{"formula": "YGaO3", "sg": "R32", "case": "R32 configuration, 57% heteroatomic pairs", "xc": "r2SCAN", "ΔE relative to the R32 ordered structure (71% unlike pairs) [meV per atom]": 1.192}